First-principles data

Compound & Space group & System & Method & Remark & Equilibrium activation energy of diffusion by Rh vacancies, from its most stable site (Rh-rich) [eV] & Equilibrium activation energy of diffusion by Rh vacancies, from its most stable site (Al-rich) [eV] \\
\hline
AlRh & #221 & potassium impurity atoms dissolved, chemical potentials bounded by the elemental phases or spontaneous vacancy formation, competing compounds not considered & RPBE on r²SCAN geometries & the same calculation in r2SCAN missed its lab check; may not be converged with the cell's size; this route is in doubt & 7.41 & 2.72 \\